Computed values

Na6AuF12 (P-1) by DFT (r2SCAN) -> magnetisation 0.045 T
AgRhF5 (C2/c, no. 15) by DFT (r2SCAN) -> magnetisation 0.12 T, spin polarisation at Fermi level -100 %
C20H40CoN4O12 (P-1) by r2SCAN+rVV10 -> magnetisation 0.053 T
CrNi5Pt6 (Immm, no. 71) by DFT (r2SCAN) -> magnetisation 0.21 T, spin polarisation at Fermi level -68 %
Sc6FeCo (I4/mmm, no. 139) by DFT (r2SCAN) -> magnetisation 0.22 T, spin polarisation at Fermi level 67 %
BaCuAl2 (R3m, no. 160) by DFT (r2SCAN) -> magnetisation 0.039 T, spin polarisation at Fermi level -33 %
BaAuGe (P63/mmc, no. 194) by DFT (r2SCAN) -> magnetisation 0.021 T, spin polarisation at Fermi level -18 %
Na4Pu3HfTe8 (R-3m, no. 166) by r2SCAN+rVV10 -> magnetisation 0.37 T, spin polarisation at Fermi level 100 %
InCrUO6 (P-31c, no. 163) by r2SCAN+U -> magnetisation 0.32 T
V2Ru3Ge (Cmmm, no. 65) by DFT (r2SCAN) -> magnetisation 0.10 T, spin polarisation at Fermi level 72 %
Li2AlF6 (P42/mnm, no. 136) by DFT (r2SCAN) -> magnetisation 0.13 T, spin polarisation at Fermi level -100 %
Ti2CrIr2AgAl2 (P-4m2) by DFT (r2SCAN) -> magnetisation 0.15 T, spin polarisation at Fermi level -29 %
La2Co4Ge3As (P4mm, no. 99) by DFT (r2SCAN) -> magnetisation 0.24 T, spin polarisation at Fermi level 5 %
V3SIBr6 (Cm, no. 8) by r2SCAN+U+rVV10 -> magnetisation 0.24 T
VMn4Co10Ge5 (R-3m, no. 166) by DFT (r2SCAN) -> magnetisation 1.16 T, spin polarisation at Fermi level 95 %
MnTaS4 (Pmn21, no. 31) by r2SCAN+rVV10 -> magnetisation 0.30 T, spin polarisation at Fermi level 5 %
TaCoP (P21/m, no. 11) by DFT (r2SCAN) -> magnetisation 0.038 T, spin polarisation at Fermi level 5 %
RbMn2PuCl8 (R32, no. 155) by r2SCAN+U+rVV10 -> magnetisation 0.52 T
Fe13Ga3 (Amm2, no. 38) by DFT (r2SCAN) -> magnetisation 2.03 T, spin polarisation at Fermi level -43 %
V2OF5 (P1, no. 1) by r2SCAN+U -> magnetisation 0.35 T
Ti2V2N3 (C2/m, no. 12) by DFT (r2SCAN) -> magnetisation 0.10 T, spin polarisation at Fermi level -21 %
RhPd6Au (P4/mmm, no. 123) by DFT (r2SCAN) -> magnetisation 0.35 T, spin polarisation at Fermi level -76 %
Co3MnS4 (P-43m, no. 215) by DFT (r2SCAN) -> magnetisation 0.30 T
Ti5TaSb2 (P-4m2, no. 115) by DFT (r2SCAN) -> magnetisation 0.35 T, spin polarisation at Fermi level -11 %